Computed values

wurtzite GaP (P63mc) (+3% biaxial strain in the (0001) plane, other dimensions held) was studied in PET-OMat-S (machine-learned potential), where its strain energy equals 21.69 meV atom⁻¹ and its mean biaxial stress (tension positive) equals 5.055 GPa.

Within PET-OMat-S (machine-learned potential), CoPtSi4 (No. 123) is found to have a Voigt–Reuss–Hill shear modulus of 46.72 GPa, a VRH Young's modulus of 127.0 GPa, a c11 of 234.9 GPa, a c12 of 82.63 GPa, a c13 of 129.8 GPa and a c33 of 203.6 GPa.

Within DFT (PBE), ZrMoO5 (No. 6) ((010)-plane biaxial strain: +0.5%) is found to have a unit-cell parameter a of 3.994 Å, a b of 3.792 Å, a unit-cell edge length c of 6.625 Å, a ρ_calc of 4.470 g/cm3, an average distance from each atom to its closest neighbor of 1.892 Å and a shortest Mo–neighbor distance in the first coordination shell of 1.774 Å.

TbNi4Si (Cmmm) (-0.5% biaxial strain in the (001) plane) was studied in PET-OMat-S (machine-learned potential), where its average volume per atom equals 13.5 Å3/atom.